Computed values

When FeCoO2 (P4/mmm) is calculated with DFT-PBEsol (remark: not the ground state), the calculated band gap is 0.00 eV.
When the (010) facet of Hf2TiC3 (Cmmm) (film 6.8 angstroms in thickness) is calculated with DFT-PBE (remark: doubtful: it includes the strain energy of another functional's geometry), the surface energy is 1.85 J/m².
When the (010) facet of In6As5Sb (Cm) (film 19.6 angstroms in thickness) is calculated with DFT-PBEsol, the surface energy is 0.57 J/m².
When L12 La3In (Pm-3m) is calculated with DFT-PBE, the lattice constant a is 5.078 Å, the density is 6.740 g/cm³, the mean distance to the nearest neighbour is 3.591 Å and the shortest distance between two atoms is 3.591 Å. As measured, it has a = 5.07 Å (L1_2).